{"formula": "Si(100)-(2×1), with one H on each dimer atom", "case": "one impact of a neutral 5 eV H atom, incident along the normal, on a line that passes 1.92 Å from Si 1.2 Å below the top and 0.14 Å from Si 2.5 Å below the top, slab at 0 K, at the moment of the greatest force on the projectile", "xc": "DFT-r2SCAN", "remark": "not checked against measurements; one trajectory, not a mean", "potential energy referenced to the undisturbed surface and a distant projectile [eV]": 4.58}
{"formula": "amorphous Al2O3 with no surface termination", "case": "one impact of a neutral 25 eV Ar atom, perpendicular impact, aimed 0.79 Å laterally from an O atom 0.6 Å beneath the top and 0.88 Å from an Al atom 1.2 Å beneath the top, 0 K slab, at the instant of greatest force on the projectile", "xc": "DFT-r2SCAN", "remark": "not checked against measurements; one trajectory, not a mean; a learned potential made the glass", "potential energy referenced to the undisturbed surface and a distant projectile [eV]": 13.51}
{"formula": "bare TiN(100) slab", "case": "one impact of a neutral 50 eV Ar atom, incident at 30° from the normal, on a line that passes 0.06 Å from N at the top and 1.98 Å from Ti 0.2 Å below the top, slab at 0 K, at the moment of the greatest force on the projectile", "xc": "RPBE on r²SCAN geometries", "remark": "not checked against measurements; one trajectory, not a mean", "potential energy referenced to the undisturbed surface and a distant projectile [eV]": 19.01}
{"formula": "clean W(110)", "case": "one impact of a neutral 25 eV Ne atom, arriving at 90° to the surface plane, directed at a point 0.1 Å from the highest tungsten atom, line of approach 0.10 Å from top W and 1.48 Å from W 2.1 Å down from the top, target at 0 K, as the force on the impinging particle reaches its maximum", "xc": "DFT-r2SCAN", "remark": "not checked against measurements; one trajectory, not a mean", "potential energy referenced to the undisturbed surface and a distant projectile [eV]": 22.86}
{"formula": "rearranged amorphous Si3N4 with NH2 and NH groups", "case": "one impact of a neutral 25 eV He atom, incident along the normal, aimed at a point 0.1 Å from the highest Si atom, on a line that passes 0.60 Å from H 0.7 Å above the top and 0.66 Å from N at the top, slab at 0 K, at the moment of the greatest force on the projectile", "xc": "RPBE on r²SCAN geometries", "remark": "not checked against measurements; one trajectory, not a mean; a learned potential made the glass", "potential energy referenced to the undisturbed surface and a distant projectile [eV]": 10.68}
{"formula": "free monolayer of h-BN", "case": "one impact of a neutral 25 eV Ar atom, incident along the normal, aimed at a point 0.1 Å from the middle of the widest gap between the top atoms, on a line that passes 1.35 Å from N at the top and 1.38 Å from B at the top, slab at 0 K, at the moment of the greatest force on the projectile", "xc": "DFT-r2SCAN", "remark": "not checked against measurements; one trajectory, not a mean", "potential energy referenced to the undisturbed surface and a distant projectile [eV]": 13.08}
{"formula": "Si0.5Ge0.5(100)-p(2×2) (clean, buckled dimers)", "case": "one impact of a neutral 50 eV Ar atom, incident at 30° from the normal, on a line that passes 1.60 Å from Ge 1.5 Å below the top and 0.75 Å from Ge 2.9 Å below the top, slab at 0 K, at the moment of the greatest force on the projectile", "xc": "PBEsol on r²SCAN geometries", "remark": "not checked against measurements; one trajectory, not a mean", "potential energy referenced to the undisturbed surface and a distant projectile [eV]": 24.77}
{"formula": "amorphous SiO2 with 4.1 Si-CH3 per nm²", "case": "one impact of a neutral 25 eV Ar atom, incidence angle 0° from the normal, aiming point displaced 0.1 Å from the centre of the widest gap between the outermost atoms, closest approach of the incident line 1.83 Å to O 1.7 Å down and 1.53 Å to O 2.5 Å down from the top, substrate temperature 0 K, at the moment of largest force on the projectile", "xc": "RPBE on r²SCAN geometries", "remark": "not checked against measurements; one trajectory, not a mean; a learned potential made the glass", "potential energy referenced to the undisturbed surface and a distant projectile [eV]": 12.57}